DFT results

RPBE//rev-vdW-DF2 gives the reaction (CH3)3CNH2* → CH3C(CH2)(CH3)NH2* + H* on Mo(110) precovered with 1.7 C6H6 per nm² (1.75 nm² cell) (remark: the clean surface's cell may differ in width) a change in transition-state energy from the clean surface, with both energies relative to the gas of 0.48 eV.
RPBE//rev-vdW-DF2 gives the reaction Ru(CH3)Cp(CO)2* → RuCp(CO)2* + CH3* on Ru(0001) precovered with 1.9 (Cp) per nm² (surface cell area 1.59 nm²) (remark: the clean surface's value is doubtful) a change in transition-state energy from the clean surface, with both energies relative to the gas of 0.75 eV.
r2SCAN+rVV10//rev-vdW-DF2 gives the reaction Ir(MeCp)(cod)* + O* → Ir(MeCp)* + cyclo[CH(O)CH2CH2CHCHCH2CH2CH]* on Ir(111) precovered with 7.4 O per nm² (1.61 nm² cell, cod: 1,5-cyclooctadiene) (remark: the same calculation in rev-vdW-DF2 missed its lab check on clean surfaces' barriers; the clean surface's value is doubtful; DFT didn't follow the whole path; it binds differently on the clean surface; the clean surface's cell may differ in width) a change in transition-state energy from the clean surface, with both energies relative to the gas of 1.33 eV.